DFT results

With rev-vdW-DF2, we obtain for the reaction SiCl4* → SiCl3* + Cl* on Si-terminated NbSi2(10-12) precovered with 6.5 CH3 per nm² (1.53 nm² cell) (remark: the barrier may be too high, as the path starts above the reactants' lowest state; the surface itself rearranges; may include a further rebuilding of the surface; the barrier may be too low, as DFT didn't follow the whole path) a length of the breaking Si-Cl bond in the transition state of 2.57 Å, a TS imaginary mode frequency with a frozen slab (absolute value) of 125 cm^-1, a net Bader charge of the adsorbate at the transition state of -0.78 e and a zero-point energy contribution to the forward activation barrier of -0.06 eV.